| Crystal | System | Functional | Remark | ΔE‡ (relative to the separated gas molecule and glass) [eV] | Transition-state energy above the molecule's lowest state beside the bond [eV] |
|---|---|---|---|---|---|
| vitreous SiO2 | reaction Si-O + H2 → Si-H + H-O of one molecule with one Si-O bond, at a typical Si–O–Si linkage of 139°, breaking bond 1.62 Å, target Si bonded to 4 O, leaving O to 2 Si | rev-vdW-DF2 on r2SCAN+rVV10 geometries | barely checked against measurements; a learned potential made the glass; probably about 0.2 eV too low, to judge by coupled cluster on molecules; the highest of 2 saddles | 2.62 | 2.61 |